DFT results

| formula | symmetry | case | functional | computed band gap [eV] |
|---|---|---|---|---|
| barium palladium silicide Ba₂PdSi | P2₁/m | - | DFT-r2SCAN | 0.00 |
| lithium copper arsenide Li₂CuAs | F4̄3m | - | an optimally tuned hybrid with spin-orbit coupling | 1.41 |
| Zn5Sb4O15 | P3c1 | - | DFT-r2SCAN | 1.01 |
| calcium tin selenide CaSnSe₂ | I4₁/amd | start: HSE06 | GW (G₀W₀@HSE06) | 1.19 |
| Ga(OH)₂F | P2₁/c | - | DFT-HSE06 | 6.14 |
| Si₂OCl₆ | C2/c | - | DFT-HSE06 | 7.19 |
| Bi₁₁MnO₁₁(SO₃)₆F | P1 | - | DFT-HSE06 | 3.28 |
| lithium titanium oxide Li₁₁Ti₅O₁₆ | P1̄ | - | DFT-r2SCAN | 0.82 |
| sodium scandium fluoride Na₃ScF₆ | Ia3̄ | - | r²SCAN+rVV10 | 7.40 |
| MgIn2S4 | Fd-3m | - | r²SCAN+rVV10 | 2.17 |
| zinc beryllium telluride Zn₂BeTe₃ | Imm2 | - | G0W0 with spin-orbit coupling | 2.86 |
| ScAl2N3 | Immm | - | DFT-r2SCAN | 1.79 |
| Bi₂O₂Te | I4/mmm | - | HSE06 with spin-orbit coupling | 0.09 |
| zirconium ruthenium telluride Zr₆RuTe₂ | P6̄2m | - | DFT-r2SCAN | 0.00 |
| tantalum niobium oxide TaNbO₅ | Pnma | - | DFT-r2SCAN | 2.76 |
| LiCuCdSiSe₄ | I4̄ | - | HSEsol | 2.16 |